Relaxed structures from a DFT study of S on As's site in Al8SbAs7 (F-43m)

They can include metastable forms and reference structures, such as a clean host or a free molecule. Learned potentials proposed many of the starting structures, and made any amorphous part.

A periodic cell (Al32As27SSb4, charge +1), relaxed in r2SCAN:
64
Lattice="0 11.485 0 -11.485 0 0 0 0 11.485" pbc="T T T"
As -2.866 2.873 0.002
As -8.608 8.616 0.001
Al -4.305 1.442 1.433
Al -1.434 4.308 1.434
Al -10.044 7.179 1.431
Al -7.175 10.05 1.431
Al -9.989 1.494 1.49
Al -7.235 4.249 1.483
Al -4.239 7.244 1.48
Al -1.487 9.996 1.486
As -2.863 0.014 2.861
As -5.745 2.889 2.884
As -0.002 2.873 2.866
As -8.595 5.739 2.882
As -2.881 5.754 2.881
As -11.471 8.619 2.861
As -5.729 8.604 2.879
As -8.609 11.481 2.866
Al -7.236 1.488 4.244
Al -9.995 4.249 4.244
Al -1.48 7.244 4.238
Al -4.239 10.004 4.238
Al -1.435 1.442 4.303
Al -4.306 4.314 4.305
Al -7.173 7.182 4.298
Al -10.043 10.049 4.302
As -11.482 0.003 5.735
Sb -5.738 -0.001 5.735
As -8.599 2.886 5.734
As -2.886 2.888 5.745
Sb -11.484 5.745 5.736
S -5.742 5.741 5.742
As -8.595 8.598 5.743
As -2.879 8.604 5.728
Al -10.049 1.434 7.179
Al -4.248 1.488 7.234
Al -1.485 4.248 7.233
Al -7.18 4.303 7.178
Al -9.995 7.235 7.233
Al -4.299 7.183 7.173
Al -7.234 9.998 7.232
Al -1.433 10.05 7.175
As -8.61 0.006 8.609
As -11.478 2.873 8.609
As -5.736 2.886 8.598
As -8.597 5.747 8.597
As -2.884 5.738 8.595
As -5.745 8.598 8.593
As -0.001 8.614 8.606
As -2.869 11.481 8.606
Al -7.179 1.434 10.048
Al -1.493 1.495 9.986
Al -4.245 4.248 9.995
Al -10.049 4.304 10.048
Al -7.233 7.236 9.995
Al -1.433 7.18 10.042
Al -9.987 9.99 9.985
Al -4.304 10.049 10.041
Sb -11.478 0.003 11.476
As -5.736 0.002 11.48
As -8.611 2.872 11.476
As -11.483 5.745 11.48
Sb -5.736 5.745 11.482
As -2.864 8.62 11.47

A periodic cell (Al32As27SSb4, charge -1), relaxed in r2SCAN:
64
Lattice="0 11.485 0 -11.485 0 0 0 0 11.485" pbc="T T T"
As -2.873 2.88 0.012
As -8.603 8.61 0.012
As -2.857 8.627 0.026
Al -4.311 1.437 1.427
Al -1.433 4.31 1.427
Al -10.045 7.172 1.428
Al -7.173 10.05 1.428
Al -9.996 1.488 1.484
Al -7.237 4.245 1.469
Al -4.233 7.25 1.505
Al -1.492 9.991 1.524
As -2.877 0.024 2.87
As -5.753 2.871 2.86
As -0.015 2.861 2.865
As -8.612 5.729 2.859
As -2.887 5.725 2.883
As -11.46 8.605 2.87
As -5.757 8.596 2.882
As -8.623 11.468 2.865
Al -7.244 1.48 4.233
Al -10.004 4.239 4.233
Al -1.489 7.229 4.229
Al -4.255 9.996 4.229
Al -1.438 1.422 4.321
Al -4.375 4.317 4.302
Al -7.167 7.109 4.301
Al -10.061 10.043 4.32
S -5.862 5.623 5.617
Sb -5.741 0.005 5.739
As -8.623 2.859 5.72
As -2.896 2.898 5.711
Sb -11.48 5.742 5.738
As -8.586 8.586 5.712
As -2.863 8.621 5.653
As -0.027 11.455 5.784
Al -7.175 4.307 7.1
Al -10.06 1.424 7.168
Al -4.245 1.521 7.234
Al -1.486 4.225 7.225
Al -9.964 7.237 7.234
Al -7.258 9.997 7.225
Al -1.508 9.976 7.239
Al -3.571 7.913 7.901
As -8.613 0.023 8.6
As -2.877 0.051 8.615
As -11.46 2.87 8.6
As -5.754 2.909 8.577
As -8.574 5.729 8.576
As -2.824 5.683 8.624
As -11.433 8.607 8.616
As -5.801 8.659 8.624
Al -7.169 1.44 10.037
Al -1.494 1.523 9.988
Al -4.24 4.249 9.982
Al -10.043 4.315 10.037
Al -7.234 7.243 9.983
Al -1.463 7.217 10.011
Al -9.96 9.989 9.988
Al -4.266 10.02 10.01
As -5.719 0 11.469
As -8.615 2.869 11.464
As -11.482 5.765 11.47
Sb -5.731 5.752 11.48
Sb -0.005 11.48 11.477

A periodic cell (Al32As27SSb4, charge +1), relaxed in r2SCAN with forces of up to 0.13 eV/Å left:
64
Lattice="0 11.485 0 -11.485 0 0 0 0 11.485" pbc="T T T"
As -5.753 0.013 0.014
As -8.598 2.858 0.01
As -2.881 2.886 0.016
Sb -5.715 5.73 0.007
As -8.61 8.61 0.004
Al -4.306 1.431 1.424
Al -1.418 4.312 1.427
Al -10.045 7.168 1.428
Al -7.174 10.043 1.43
Al -9.999 1.496 1.497
Al -7.228 4.248 1.489
Al -4.241 7.255 1.491
Al -1.499 10.001 1.489
As -8.599 0.009 2.857
As -2.887 0.022 2.879
S -5.746 2.866 2.87
As -0.009 2.869 2.868
As -8.596 5.728 2.88
As -2.88 5.725 2.853
As -11.479 8.614 2.867
As -5.748 8.612 2.868
Al -7.232 1.492 4.245
Al -9.998 4.241 4.242
Al -1.497 7.229 4.249
Al -4.245 9.976 4.242
Al -1.425 1.429 4.308
Al -4.296 4.322 4.316
Al -7.174 7.179 4.309
Al -10.049 10.055 4.314
As -11.484 0 5.738
Sb -5.72 0.012 5.726
As -8.598 2.879 5.729
As -2.885 2.858 5.72
Sb -11.475 5.743 5.739
As -5.752 5.727 5.727
As -8.611 8.613 5.732
As -2.867 8.613 5.744
Al -10.05 1.425 7.17
Al -7.173 4.306 7.179
Al -1.497 4.251 7.224
Al -9.985 7.239 7.239
Al -4.304 7.17 7.166
Al -7.24 9.995 7.227
Al -1.428 10.051 7.173
Al -4.247 1.497 7.25
As -8.611 0.006 8.61
As -11.48 2.873 8.611
As -5.75 2.871 8.613
As -8.609 5.734 8.611
As -2.863 5.753 8.605
As -5.735 8.613 8.61
As -0.002 8.614 8.609
As -2.868 11.479 8.612
Al -7.175 1.429 10.046
Al -1.499 1.489 9.995
Al -4.239 4.247 9.969
Al -7.238 7.227 9.995
Al -1.425 7.177 10.049
Al -9.986 9.983 9.983
Al -10.045 4.311 10.056
Al -4.307 10.059 10.056
Sb -11.477 -0.001 11.479
As -11.478 5.744 11.479
As -2.865 8.621 11.472

A periodic cell (Al32As27SSb4, charge -1), relaxed in r2SCAN with forces of up to 0.14 eV/Å left:
64
Lattice="0 11.485 0 -11.485 0 0 0 0 11.485" pbc="T T T"
As -5.703 0.038 0.042
As -2.914 8.556 0.006
Sb -5.934 5.504 0.237
Al -4.142 1.412 1.447
Al -1.368 4.312 1.43
Al -10.037 7.207 1.439
Al -7.152 10.04 1.437
Al -9.983 1.459 1.466
Al -4.319 7.141 1.476
Al -1.513 9.934 1.493
Al -7.543 3.834 1.907
As -2.817 5.749 2.85
As -8.604 11.447 2.831
S -5.279 2.811 2.932
As -11.443 2.87 2.872
As -8.66 5.816 2.918
As -11.476 8.615 2.879
As -5.719 8.61 2.876
As -2.811 11.453 2.903
Al -7.404 1.894 3.848
Al -1.373 1.425 4.316
Al -9.982 4.276 4.282
Al -4.141 4.294 4.33
Al -7.161 7.178 4.309
Al -1.501 7.267 4.265
Al -10.011 10.038 4.306
Al -4.3 10.05 4.284
Sb -5.896 0.176 5.566
As -5.702 5.699 5.703
As -2.81 2.838 5.774
As -8.604 2.912 5.779
Sb -0.042 5.753 5.776
As -8.583 8.609 5.753
As -2.898 8.645 5.755
As -11.434 11.475 5.752
Al -10.01 1.436 7.188
Al -4.301 1.457 7.177
Al -7.152 4.305 7.186
Al -9.979 7.236 7.237
Al -4.305 7.164 7.183
Al -7.184 10.036 7.191
Al -1.422 10.055 7.172
Al -1.512 4.249 7.292
As -11.476 2.862 8.611
As -5.72 2.866 8.617
As -8.586 5.746 8.609
As -5.745 8.592 8.634
As -0.001 8.61 8.616
As -8.583 11.474 8.618
As -2.898 11.471 8.583
As -2.914 5.736 8.671
Al -7.162 1.433 10.049
Al -1.501 1.477 9.96
Al -10.038 4.302 10.021
Al -9.98 9.989 9.99
Al -4.319 4.266 10.085
Al -7.198 7.148 10.079
Al -1.435 7.168 10.059
Al -4.305 10.043 10.063
As -8.661 2.823 11.411
As -2.817 2.892 11.478
As -11.443 5.756 11.47
As -8.586 8.619 11.479
Sb -0.044 11.45 11.474

A periodic cell (Al64As55SSb8, charge +1), relaxed in r2SCAN:
128
Lattice="-11.485 0 11.485 0 11.485 11.485 -11.485 11.485 0" pbc="T T T"
As -2.873 2.87 0.007
Sb -5.744 5.741 0.001
As -2.873 0.005 2.872
As -5.737 2.87 2.872
As -0.016 2.871 2.872
As -8.613 5.747 2.872
As -2.873 5.735 2.873
As -11.481 8.613 2.873
As -5.749 8.608 2.872
Al -4.313 4.31 4.311
Al -7.176 7.17 4.313
Al -10.051 10.057 4.319
Al -12.923 12.915 4.314
Sb -5.744 0 5.743
As -8.613 2.87 5.748
As -2.873 2.87 5.738
Sb -11.484 5.741 5.744
As -5.744 5.741 5.742
Sb -0.002 5.743 5.746
As -14.358 8.614 5.749
As -8.613 8.614 5.738
As -11.485 11.485 5.742
As -2.87 8.61 5.751
Al -7.176 4.314 7.17
Al -9.992 7.24 7.24
Al -4.315 7.171 7.173
Al -7.243 9.997 7.232
Al -12.915 10.053 7.177
Al -10.051 12.909 7.172
Al -15.732 12.979 7.234
Al -12.982 15.73 7.236
As -8.615 0.003 8.613
As -11.481 2.87 8.615
As -5.75 2.87 8.609
As -14.358 5.746 8.616
As -8.613 5.736 8.615
As -2.871 5.747 8.614
As -17.223 8.613 8.614
As -11.491 8.613 8.616
As -5.74 8.613 8.615
As -0.006 8.611 8.614
As -14.359 11.479 8.615
As -8.612 11.49 8.614
As -2.869 11.476 8.617
As -11.481 14.354 8.614
As -5.748 14.355 8.62
As -8.616 17.221 8.615
Al -7.244 7.232 9.996
Al -9.992 9.989 9.99
Al -18.66 12.918 10.039
Al -12.983 12.971 9.994
Al -15.736 15.732 9.975
Al -10.053 4.32 10.056
Al -12.916 7.177 10.054
Al -15.789 10.056 10.057
Al -4.315 10.055 10.057
Al -7.176 12.915 10.058
Al -10.053 15.793 10.055
Al -12.916 18.659 10.054
As -11.486 5.741 11.486
As -14.359 8.613 11.482
As -8.613 8.612 11.492
As -2.871 8.612 11.48
As -17.242 11.497 11.499
Sb -11.485 11.485 11.487
As -5.744 11.485 11.487
Sb -0.003 11.48 11.482
As -20.088 14.342 11.496
As -14.37 14.369 11.504
As -8.613 14.355 11.481
Sb -17.214 17.213 11.5
As -11.485 17.226 11.485
As -8.617 20.095 11.489
Al -12.923 4.314 12.915
Al -10.052 7.172 12.909
Al -18.661 10.038 12.918
Al -7.176 10.059 12.915
Al -15.78 12.9 12.901
Al -4.313 12.917 12.918
Al -12.901 15.794 12.92
Al -10.054 18.657 12.921
Al -15.733 7.233 12.98
Al -12.984 9.994 12.972
Al -21.496 12.981 12.981
Al -9.985 12.979 12.979
Al -18.726 15.736 12.974
Al -7.236 15.731 12.982
Al -15.737 18.738 12.982
Al -12.982 21.477 12.983
As -20.088 11.495 14.342
As -14.369 17.21 14.344
As -11.481 8.613 14.356
As -5.749 8.619 14.357
As -14.37 11.503 14.372
As -8.613 11.479 14.357
S -17.231 14.356 14.357
As -11.484 14.355 14.358
As -20.086 17.215 14.369
Al -12.982 7.235 15.731
Al -15.734 9.973 15.735
Al -18.726 12.973 15.738
Al -7.237 12.981 15.732
Al -21.494 15.731 15.731
Al -9.985 15.735 15.735
Al -12.982 18.72 15.743
Al -15.732 21.479 15.735
Al -10.052 10.055 15.793
Al -12.901 12.918 15.796
Al -15.775 15.815 15.816
Al -18.659 18.673 15.794
As -8.614 8.612 17.223
Sb -17.212 11.498 17.215
As -11.483 11.483 17.229
As -14.368 14.342 17.212
As -20.086 14.369 17.216
As -17.24 17.214 17.215
Al -12.915 10.053 18.66
Al -10.052 12.92 18.658
Al -15.734 12.979 18.741
Al -12.982 15.743 18.721
Al -18.66 15.795 18.674
Al -21.475 18.722 18.723
Al -15.788 18.658 18.659
Al -18.72 21.476 18.721
Al -12.982 12.982 21.478
Al -15.732 15.733 21.481
Al -18.721 18.721 21.476
Al -21.476 21.474 21.474

A periodic cell (Al64As55SSb8, charge -1), relaxed in r2SCAN:
128
Lattice="-11.485 0 11.485 0 11.485 11.485 -11.485 11.485 0" pbc="T T T"
As -2.872 2.872 0.007
As -8.642 11.447 2.838
As -2.872 0.004 2.877
As -5.74 2.87 2.873
As -2.873 5.737 2.872
As -8.61 5.752 2.872
As -11.48 8.622 2.864
Al -4.312 4.313 4.317
Al -7.17 7.184 4.313
Al -10.04 10.048 4.303
Al -12.903 12.923 4.305
As -2.872 2.867 5.74
As -5.742 5.746 5.75
As -14.352 8.612 5.746
As -8.601 8.625 5.742
As -2.93 8.654 5.749
As -11.476 11.486 5.74
As -8.61 2.867 5.759
Sb -11.476 5.748 5.756
Sb -0.064 5.756 5.758
As -8.645 14.389 5.784
Al -7.17 4.309 7.187
Al -9.964 7.244 7.245
Al -4.327 7.191 7.197
Al -12.907 10.053 7.171
Al -7.192 10.074 7.155
Al -10.044 12.925 7.18
Al -15.735 12.981 7.242
Al -13.021 15.745 7.269
As -11.483 2.86 8.623
As -14.353 5.745 8.613
As -8.602 5.739 8.625
As -17.205 8.609 8.612
As -11.484 8.611 8.614
As -5.782 8.613 8.617
As -0.022 8.612 8.619
As -20.086 11.477 8.633
As -14.35 11.479 8.612
As -8.604 11.487 8.602
As -2.928 11.479 8.577
As -17.226 14.356 8.627
As -11.481 14.365 8.605
As -5.744 14.352 8.606
As -2.93 5.741 8.661
Al -10.047 4.303 10.043
Al -9.964 9.98 9.981
Al -4.327 10.032 10.038
Al -7.172 12.915 10.044
Al -12.955 12.977 9.976
Al -10.045 15.802 10.042
Al -12.909 7.168 10.055
Al -7.195 7.153 10.075
Al -15.79 10.069 10.07
Al -18.657 12.923 10.066
Al -15.818 15.768 10.08
Al -12.941 18.658 10.056
As -8.651 2.84 11.44
Sb -17.226 5.748 11.477
As -11.477 5.738 11.487
As -20.088 8.629 11.481
As -14.351 8.61 11.48
As -8.604 8.602 11.489
As -2.928 8.569 11.488
As -17.195 11.532 11.534
Sb -11.473 11.47 11.479
As -5.742 11.479 11.483
Sb -0.066 11.469 11.472
As -14.31 14.377 11.454
As -8.611 14.356 11.476
As -11.47 17.242 11.475
Sb -17.429 17.001 11.718
Al -12.906 4.304 12.924
Al -10.052 7.185 12.924
Al -7.172 10.041 12.918
Al -18.656 10.062 12.924
Al -15.622 12.916 12.923
Al -4.311 12.912 12.916
Al -12.887 15.8 12.909
Al -15.816 18.637 12.945
Al -10.042 18.674 12.912
Al -15.733 7.24 12.985
Al -12.961 9.97 12.984
Al -21.487 12.951 12.951
Al -9.983 12.971 12.977
Al -7.235 15.736 12.976
Al -13.021 21.444 12.972
Al -18.973 15.326 13.392
As -14.31 17.254 14.331
As -8.655 5.792 14.386
As -17.227 8.622 14.36
As -11.484 8.605 14.368
As -14.31 11.451 14.383
As -8.611 11.47 14.361
S -16.729 14.344 14.362
As -22.956 14.356 14.356
As -11.473 14.355 14.359
As -17.23 20.087 14.355
Al -18.95 13.407 15.309
Al -13.023 7.267 15.747
Al -7.237 12.974 15.739
Al -9.981 15.737 15.742
Al -12.957 18.735 15.732
Al -15.735 21.468 15.729
Al -10.046 10.037 15.806
Al -15.814 10.072 15.773
Al -12.885 12.904 15.805
Al -21.486 15.76 15.76
Al -15.622 15.787 15.794
Al -18.662 18.649 15.789
Sb -17.419 11.714 17.005
As -11.47 11.469 17.247
As -17.202 17.171 17.173
As -20.091 20.081 17.235
Sb -17.23 22.959 17.235
As -14.31 14.325 17.257
Al -15.811 12.941 18.645
Al -15.792 18.634 18.635
Al -12.94 10.05 18.665
Al -10.043 12.907 18.68
Al -12.962 15.726 18.74
Al -18.662 15.788 18.653
Al -21.499 18.716 18.719
Al -18.727 21.463 18.733
As -20.092 17.232 20.086
Al -13.022 12.968 21.446
Al -15.733 15.725 21.47
Al -18.725 18.73 21.467
Al -21.497 21.48 21.484

A periodic cell (Al32As27SSb4, charge +1), relaxed in HSE06:
64
Lattice="0 11.485 0 -11.485 0 0 0 0 11.485" pbc="T T T"
As -5.752 0.013 0.01
As -8.599 2.861 0.007
As -2.881 2.883 0.015
Sb -5.723 5.732 0.009
As -8.607 8.613 0.005
Al -4.298 1.421 1.417
Al -1.42 4.31 1.427
Al -10.047 7.169 1.424
Al -7.173 10.046 1.431
Al -9.996 1.495 1.496
Al -7.233 4.248 1.489
Al -4.243 7.251 1.493
Al -1.497 9.997 1.488
As -8.599 0.007 2.86
As -2.883 0.021 2.879
S -5.741 2.867 2.868
As -0.006 2.872 2.868
As -8.598 5.731 2.877
As -2.879 5.724 2.855
As -11.476 8.614 2.866
As -5.749 8.612 2.868
Al -7.235 1.492 4.245
Al -9.995 4.243 4.244
Al -1.496 7.233 4.25
Al -4.246 9.977 4.243
Al -1.423 1.431 4.308
Al -4.292 4.326 4.322
Al -7.174 7.178 4.308
Al -10.051 10.055 4.316
Sb -5.728 0.012 5.727
As 0 0.001 5.739
As -8.597 2.879 5.73
As -2.882 2.861 5.72
Sb -11.479 5.743 5.738
As -5.751 5.729 5.727
As -8.61 8.613 5.731
As -2.869 8.613 5.745
Al -10.049 1.423 7.168
Al -4.247 1.496 7.246
Al -7.173 4.307 7.178
Al -1.495 4.251 7.229
Al -9.986 7.238 7.238
Al -4.305 7.17 7.168
Al -7.241 9.994 7.23
Al -1.429 10.051 7.173
As -8.61 0.008 8.611
As -11.476 2.87 8.611
As -5.748 2.871 8.612
As -8.609 5.733 8.611
As -2.866 5.751 8.607
As -5.734 8.615 8.611
As -0.002 8.614 8.609
As -2.869 11.48 8.611
Al -7.175 1.431 10.046
Al -1.497 1.489 9.993
Al -4.243 4.248 9.973
Al -7.24 7.23 9.993
Al -1.425 7.176 10.048
Al -9.986 9.984 9.985
Al -10.048 4.314 10.055
Al -4.304 10.057 10.055
Sb -11.478 0 11.481
As -11.481 5.743 11.482
As -2.866 8.616 11.473

A periodic cell (Al32As27SSb4, charge -1), relaxed in HSE06 with forces of up to 0.12 eV/Å left:
64
Lattice="0 11.485 0 -11.485 0 0 0 0 11.485" pbc="T T T"
As -2.916 8.561 0.004
As -5.7 0.047 0.051
Sb -5.959 5.488 0.255
Al -1.38 4.307 1.435
Al -10.038 7.206 1.436
Al -7.148 10.036 1.433
Al -4.128 1.414 1.452
Al -9.973 1.459 1.462
Al -4.33 7.141 1.462
Al -1.514 9.931 1.496
Al -7.539 3.832 1.91
As -2.824 5.761 2.846
As -8.596 11.445 2.833
S -5.261 2.804 2.937
As -11.433 2.872 2.869
As -8.651 5.821 2.91
As -11.47 8.618 2.88
As -5.72 8.604 2.874
As -2.815 11.443 2.914
Al -7.407 1.904 3.838
Al -1.378 1.433 4.31
Al -9.972 4.279 4.282
Al -4.129 4.289 4.328
Al -7.16 7.181 4.314
Al -1.502 7.272 4.263
Al -10.009 10.042 4.31
Al -4.313 10.046 4.295
Sb -5.913 0.195 5.547
As -5.699 5.692 5.695
As -11.446 11.477 5.749
As -2.816 2.828 5.785
As -8.596 2.909 5.781
Sb -0.037 5.754 5.777
As -8.579 8.615 5.756
As -2.902 8.64 5.759
Al -10.01 1.432 7.183
Al -4.313 1.446 7.181
Al -7.148 4.309 7.19
Al -9.973 7.241 7.245
Al -4.315 7.163 7.183
Al -7.171 10.045 7.183
Al -1.427 10.052 7.175
Al -1.513 4.245 7.295
As -11.47 2.861 8.609
As -5.72 2.868 8.622
As -8.58 5.748 8.616
As -5.75 8.594 8.633
As -0.005 8.608 8.619
As -8.58 11.472 8.611
As -2.902 11.468 8.587
As -2.916 5.737 8.665
Al -7.16 1.428 10.046
Al -1.502 1.478 9.955
Al -10.038 4.305 10.022
Al -9.972 9.983 9.985
Al -4.33 4.281 10.086
Al -7.183 7.142 10.085
Al -1.44 7.165 10.061
Al -4.316 10.044 10.064
As -8.651 2.831 11.406
As -2.824 2.897 11.465
As -11.451 5.751 11.476
As -8.58 8.611 11.478
Sb -0.038 11.448 11.473

A periodic cell (Al32As27SSb4, net moment 1 μB), relaxed in HSE06:
64
Lattice="0 11.485 0 -11.485 0 0 0 0 11.485" pbc="T T T"
As -5.734 0.018 0.026
As -2.87 2.882 0.019
As -11.466 5.739 0.003
Sb -5.751 5.694 0.047
As -8.598 8.611 0.009
Sb -0.002 11.473 0.014
Al -4.265 1.428 1.446
Al -1.416 4.302 1.44
Al -10.031 7.176 1.442
Al -7.168 10.036 1.442
Al -9.983 1.491 1.507
Al -7.276 4.198 1.544
Al -4.245 7.236 1.501
Al -1.511 9.968 1.512
As -2.876 0.01 2.892
As -11.483 2.867 2.874
S -5.725 2.862 2.88
As -8.605 5.743 2.893
As -2.87 5.722 2.859
As -11.468 8.606 2.877
As -5.742 8.607 2.875
As -8.59 11.482 2.863
Al -7.246 1.514 4.228
Al -1.424 1.432 4.31
Al -9.984 4.235 4.25
Al -4.264 4.295 4.314
Al -7.175 7.178 4.312
Al -1.498 7.232 4.254
Al -10.033 10.04 4.316
Al -4.24 9.97 4.252
Sb -5.739 0.015 5.727
As -2.875 2.849 5.732
As -8.59 2.879 5.744
As -5.734 5.716 5.723
As -8.605 8.604 5.741
As -11.47 11.482 5.744
Sb -0.002 5.728 5.754
As -2.863 8.611 5.755
Al -10.033 1.425 7.186
Al -7.168 4.3 7.19
Al -9.982 7.231 7.248
Al -4.295 7.165 7.177
Al -7.242 9.98 7.246
Al -1.424 10.043 7.183
Al -4.241 1.49 7.257
Al -1.51 4.231 7.258
As -8.605 0.001 8.623
As -11.468 2.865 8.62
As -5.742 2.867 8.62
As -8.598 5.732 8.616
As -2.87 5.749 8.625
As -11.482 8.61 8.617
As -5.726 8.605 8.621
As -2.863 11.472 8.616
Al -7.175 1.43 10.049
Al -1.497 1.488 9.994
Al -4.244 4.241 9.99
Al -7.231 7.22 10.006
Al -9.982 9.979 9.995
Al -10.032 4.3 10.051
Al -1.425 7.172 10.055
Al -4.295 10.049 10.062
As -8.605 2.849 11.483
As -2.87 8.601 11.478

A periodic cell (Al32As27SSb4, charge +1), relaxed in DD-RSH-CAM:
64
Lattice="0 11.485 0 -11.485 0 0 0 0 11.485" pbc="T T T"
As -5.751 0.015 0.011
As -8.598 2.862 0.009
As -2.883 2.883 0.016
Sb -5.723 5.731 0.009
As -8.607 8.613 0.005
Al -4.303 1.425 1.422
Al -1.42 4.31 1.428
Al -10.046 7.168 1.425
Al -7.173 10.046 1.431
Al -9.996 1.495 1.496
Al -7.228 4.245 1.493
Al -4.243 7.251 1.493
Al -1.498 9.998 1.488
As -8.597 0.009 2.86
As -2.885 0.022 2.879
S -5.742 2.867 2.869
As -0.006 2.872 2.868
As -8.596 5.729 2.877
As -2.88 5.723 2.855
As -11.476 8.614 2.866
As -5.75 8.612 2.868
Al -7.23 1.496 4.241
Al -9.995 4.242 4.244
Al -1.497 7.232 4.249
Al -4.246 9.977 4.243
Al -1.423 1.431 4.308
Al -4.296 4.322 4.317
Al -7.174 7.177 4.308
Al -10.05 10.055 4.315
Sb -5.727 0.013 5.726
As 0 0.001 5.739
As -8.595 2.878 5.729
As -2.883 2.861 5.718
Sb -11.479 5.743 5.738
As -5.751 5.727 5.725
As -8.61 8.613 5.73
As -2.869 8.613 5.745
Al -10.049 1.424 7.168
Al -4.247 1.496 7.246
Al -7.173 4.307 7.178
Al -1.496 4.251 7.228
Al -9.986 7.238 7.238
Al -4.306 7.169 7.167
Al -7.241 9.994 7.229
Al -1.429 10.051 7.173
As -8.61 0.008 8.611
As -11.476 2.871 8.61
As -5.749 2.871 8.612
As -8.608 5.733 8.611
As -2.866 5.751 8.606
As -5.733 8.615 8.611
As -0.002 8.614 8.609
As -2.869 11.48 8.611
Al -7.175 1.431 10.046
Al -1.498 1.489 9.994
Al -4.243 4.248 9.973
Al -7.239 7.229 9.993
Al -1.426 7.175 10.048
Al -9.986 9.984 9.985
Al -10.047 4.314 10.056
Al -4.304 10.058 10.056
Sb -11.478 -0.001 11.481
As -11.481 5.743 11.482
As -2.866 8.616 11.473

A periodic cell (Al32As27SSb4, charge -1), relaxed in DD-RSH-CAM with forces of up to 0.13 eV/Å left:
64
Lattice="0 11.485 0 -11.485 0 0 0 0 11.485" pbc="T T T"
As -2.917 8.561 0.004
As -5.699 0.049 0.053
Sb -5.963 5.484 0.258
Al -1.38 4.307 1.435
Al -10.037 7.206 1.436
Al -7.147 10.036 1.433
Al -4.132 1.419 1.457
Al -9.972 1.459 1.462
Al -4.331 7.139 1.46
Al -1.516 9.931 1.498
Al -7.537 3.832 1.909
As -2.826 5.761 2.845
As -8.594 11.446 2.833
S -5.27 2.805 2.937
As -11.432 2.872 2.869
As -8.648 5.82 2.91
As -11.469 8.618 2.88
As -5.718 8.604 2.874
As -2.817 11.444 2.914
Al -7.405 1.901 3.841
Al -1.379 1.433 4.309
Al -9.971 4.28 4.282
Al -4.133 4.285 4.323
Al -7.158 7.181 4.314
Al -1.503 7.273 4.262
Al -10.008 10.042 4.31
Al -4.313 10.047 4.296
Sb -5.915 0.197 5.545
As -5.698 5.69 5.693
As -11.446 11.477 5.748
As -2.818 2.828 5.783
As -8.594 2.909 5.78
Sb -0.038 5.753 5.777
As -8.578 8.615 5.756
As -2.902 8.64 5.759
Al -10.01 1.432 7.183
Al -4.314 1.445 7.18
Al -7.146 4.309 7.19
Al -9.973 7.241 7.244
Al -4.316 7.162 7.182
Al -7.17 10.045 7.183
Al -1.427 10.052 7.175
Al -1.514 4.244 7.295
As -11.469 2.861 8.609
As -5.719 2.868 8.622
As -8.579 5.748 8.615
As -5.75 8.594 8.633
As -0.005 8.607 8.619
As -8.579 11.472 8.611
As -2.902 11.468 8.587
As -2.916 5.737 8.665
Al -7.159 1.428 10.047
Al -1.503 1.479 9.955
Al -10.037 4.306 10.022
Al -9.972 9.983 9.986
Al -4.332 4.282 10.087
Al -7.182 7.141 10.085
Al -1.441 7.165 10.061
Al -4.316 10.045 10.065
As -8.649 2.832 11.407
As -2.826 2.897 11.465
As -11.451 5.751 11.476
As -8.579 8.612 11.477
Sb -0.039 11.449 11.474

A periodic cell (Al32As27SSb4, net moment 1 μB), relaxed in DD-RSH-CAM:
64
Lattice="0 11.485 0 -11.485 0 0 0 0 11.485" pbc="T T T"
As -5.734 0.019 0.027
As -8.603 2.85 0
As -2.872 2.883 0.021
As -11.465 5.74 0.003
Sb -5.75 5.693 0.047
As -8.598 8.611 0.009
Sb -0.003 11.472 0.014
Al -4.27 1.431 1.45
Al -1.416 4.302 1.439
Al -10.031 7.174 1.442
Al -7.168 10.037 1.442
Al -9.984 1.491 1.506
Al -7.27 4.195 1.546
Al -4.245 7.236 1.501
Al -1.512 9.969 1.513
As -8.588 -0.001 2.863
As -2.878 0.012 2.892
As -11.483 2.867 2.874
S -5.726 2.862 2.88
As -8.603 5.741 2.892
As -2.872 5.721 2.859
As -11.468 8.606 2.877
As -5.742 8.607 2.875
Al -7.241 1.516 4.226
Al -1.424 1.431 4.311
Al -9.984 4.235 4.251
Al -4.269 4.292 4.311
Al -7.175 7.177 4.312
Al -1.498 7.231 4.253
Al -10.033 10.041 4.316
Al -4.24 9.97 4.252
Sb -5.738 0.015 5.727
As -2.877 2.849 5.73
As -8.588 2.879 5.742
As -5.734 5.715 5.722
As -8.605 8.604 5.74
As -11.47 11.483 5.744
Sb -0.003 5.728 5.754
As -2.863 8.611 5.755
Al -10.033 1.426 7.185
Al -7.168 4.3 7.189
Al -9.982 7.231 7.248
Al -4.295 7.163 7.176
Al -7.242 9.981 7.246
Al -1.424 10.043 7.183
Al -4.241 1.49 7.257
Al -1.511 4.23 7.257
As -8.605 0.002 8.623
As -11.468 2.865 8.62
As -5.742 2.867 8.62
As -8.597 5.732 8.616
As -2.87 5.748 8.624
As -11.482 8.61 8.617
As -5.725 8.606 8.621
As -2.863 11.472 8.616
Al -1.498 1.488 9.995
Al -4.244 4.241 9.991
Al -7.231 7.22 10.007
Al -9.982 9.979 9.995
Al -7.174 1.429 10.05
Al -10.031 4.3 10.053
Al -1.425 7.172 10.055
Al -4.295 10.05 10.063
As -2.87 8.602 11.479
